First-principles data

At the band alignment (HSE06, as a correction to r²SCAN+U+rVV10) level, a (001)-oriented surface of NiUO4 [Imma] shows a HSE06 conduction band offset relative to InP for the most stable surface of -0.26 eV and a HSE06 valence band offset (hole barrier) from InP at the most stable surface of 2.05 eV.
At the band alignment (HSE06, as a correction to r²SCAN+rVV10) level, a (100)-oriented surface of Sr2FeSbO6 [C2/m] (remark: from the mean of two faces 2.2 eV apart; about 1.6 eV less on a face of like energy) shows a HSE06 conduction band offset relative to InP for the most stable surface of 2.13 eV.